{"compound": "rhombohedral IGZO", "space_group": "R3m", "system": "scandium-on-gallium substitution (Sc_Ga), ordered model, charge q = 0, n_def = 1×10²⁰ cm⁻³", "method": "HSE06 (partly with r2SCAN force constants) + T-matrix and Boltzmann transport", "remark": "the same calculation in r2SCAN missed its lab check; the real, disordered material conducts heat much less well", "mean phonon-defect scattering rate from the mass change alone (1.5 THz) [ns⁻¹]": 0.061}
{"compound": "zinc-blende gallium monoarsenide", "space_group": "F-43m", "system": "nickel-on-gallium substitution (Ni_Ga), 1×10^20 uncharged defects per cm³, each with 3 unpaired electrons", "method": "HSE06 (partly with r2SCAN force constants) + T-matrix and Boltzmann transport", "remark": "the same calculation in r2SCAN missed its lab check; leaves out scattering by the defect's spin or reorientation; from a small supercell, whose images affect the defect strongly", "mean phonon-defect scattering rate from the mass change alone (0.5 THz) [ns⁻¹]": 0.00026, "mean phonon-defect scattering rate from the mass change alone (1 THz) [ns⁻¹]": 0.0050, "mean phonon-defect scattering rate from the mass change alone (1.5 THz) [ns⁻¹]": 0.037, "mean phonon-defect scattering rate from the mass change alone (2 THz) [ns⁻¹]": 0.28, "mean phonon-defect scattering rate from the mass change alone (3 THz) [ns⁻¹]": 1.3, "mean phonon-defect scattering rate from the mass change alone (4 THz) [ns⁻¹]": 0.19}
{"compound": "β-carborundum", "system": "lead-on-carbon substitution (Pb_C), charge state +3, 3 unpaired electrons, free-carrier scattering neglected, defect concentration 1 × 10²⁰ cm⁻³", "method": "r2SCAN + T-matrix and Boltzmann transport", "remark": "this method missed its lab check on dopants that give free carriers; leaves out scattering by the defect's spin or reorientation", "mean phonon-defect scattering rate from the mass change alone (2 THz) [ns⁻¹]": 5.5, "mean phonon-defect scattering rate from the mass change alone (3 THz) [ns⁻¹]": 87, "mean phonon-defect scattering rate from the mass change alone (4 THz) [ns⁻¹]": 940, "mean phonon-defect scattering rate from the mass change alone (6 THz) [ns⁻¹]": 120, "mean phonon-defect scattering rate from the mass change alone (8 THz) [ns⁻¹]": 64, "mean phonon-defect scattering rate from the mass change alone (12 THz) [ns⁻¹]": 79}
{"compound": "B4 zinc monoxide", "system": "rhodium-on-zinc substitution (Rh_Zn), 1×10^20 uncharged defects per cm³, each with 3 unpaired electrons", "method": "r2SCAN + T-matrix and Boltzmann transport", "remark": "this method missed its lab check; leaves out scattering by the defect's spin or reorientation; the longest shear waves are probably too slow", "mean phonon-defect scattering rate from the mass change alone (0.5 THz) [ns⁻¹]": 0.0042, "mean phonon-defect scattering rate from the mass change alone (1 THz) [ns⁻¹]": 0.068}
{"compound": "wurtzite aluminium nitride", "system": "arsenic-on-aluminum substitution (As_Al), q = -1, 1 unpaired spin, defect density 1e20 cm⁻³, without phonon-carrier scattering", "method": "r2SCAN + T-matrix and Boltzmann transport", "remark": "this method missed its lab check on dopants that give free carriers; leaves out scattering by the defect's spin or reorientation", "mean phonon-defect scattering rate from the mass change alone (2 THz) [ns⁻¹]": 0.43, "mean phonon-defect scattering rate from the mass change alone (3 THz) [ns⁻¹]": 2.9, "mean phonon-defect scattering rate from the mass change alone (4 THz) [ns⁻¹]": 15, "mean phonon-defect scattering rate from the mass change alone (6 THz) [ns⁻¹]": 180, "mean phonon-defect scattering rate from the mass change alone (8 THz) [ns⁻¹]": 60, "mean phonon-defect scattering rate from the mass change alone (12 THz) [ns⁻¹]": 56}
{"compound": "monoclinic hafnium(IV) oxide", "space_group": "P2_1/c", "system": "gold-on-hafnium substitution (Au_Hf), q = -3, Au relaxed into a vacancy–Au_i-like complex, phonon–electron scattering omitted, n_def = 1 × 10^20 cm^-3", "method": "r2SCAN + T-matrix and Boltzmann transport", "remark": "this method missed its lab check on dopants that give free carriers; the host's anharmonic force constants fit less well than usual", "mean phonon-defect scattering rate from the mass change alone (1.5 THz) [ns⁻¹]": 0.015, "mean phonon-defect scattering rate from the mass change alone (2 THz) [ns⁻¹]": 0.061, "mean phonon-defect scattering rate from the mass change alone (3 THz) [ns⁻¹]": 0.57, "mean phonon-defect scattering rate from the mass change alone (4 THz) [ns⁻¹]": 1.4, "mean phonon-defect scattering rate from the mass change alone (6 THz) [ns⁻¹]": 1.7, "mean phonon-defect scattering rate from the mass change alone (8 THz) [ns⁻¹]": 0.41}
{"compound": "beta-Ga2O3", "space_group": "C2/m", "system": "Gd on Ga's site, octahedral Ga site, neutral, 1e20 defects/cm³", "method": "r2SCAN + T-matrix and Boltzmann transport", "remark": "this method missed its lab check; the longest shear waves are probably too slow", "mean phonon-defect scattering rate from the mass change alone (1 THz) [ns⁻¹]": 0.14}
{"compound": "wurtzite beryllium monoxide", "system": "arsenic-on-oxygen substitution (As_O), neutral charge state, 1 unpaired electron, defect concentration 1 × 10²⁰ cm⁻³", "method": "HSE06 (partly with r2SCAN force constants) + T-matrix and Boltzmann transport", "remark": "the same calculation in r2SCAN missed its lab check; leaves out scattering by the defect's spin or reorientation; from a small supercell, whose images affect the defect strongly", "mean phonon-defect scattering rate from the mass change alone (3 THz) [ns⁻¹]": 3.1, "mean phonon-defect scattering rate from the mass change alone (4 THz) [ns⁻¹]": 15, "mean phonon-defect scattering rate from the mass change alone (6 THz) [ns⁻¹]": 270, "mean phonon-defect scattering rate from the mass change alone (8 THz) [ns⁻¹]": 160, "mean phonon-defect scattering rate from the mass change alone (12 THz) [ns⁻¹]": 54, "mean phonon-defect scattering rate from the mass change alone (16 THz) [ns⁻¹]": 75}
{"compound": "cubic carbon", "space_group": "Fd-3m", "system": "magnesium on a lattice site (Mg_C), 1×10^20 uncharged defects per cm³, each with 2 unpaired electrons", "method": "r2SCAN + T-matrix and Boltzmann transport", "remark": "this method missed its lab check; leaves out scattering by the defect's spin or reorientation; rough, as its spin state depends on the k-points; rough, as a distortion around the defect is nearly unstable; sensitive to a small gap between the defect's levels", "mean phonon-defect scattering rate from the mass change alone (4 THz) [ns⁻¹]": 0.047, "mean phonon-defect scattering rate from the mass change alone (6 THz) [ns⁻¹]": 0.27, "mean phonon-defect scattering rate from the mass change alone (8 THz) [ns⁻¹]": 1.0, "mean phonon-defect scattering rate from the mass change alone (12 THz) [ns⁻¹]": 10, "mean phonon-defect scattering rate from the mass change alone (16 THz) [ns⁻¹]": 64, "mean phonon-defect scattering rate from the mass change alone (24 THz) [ns⁻¹]": 49}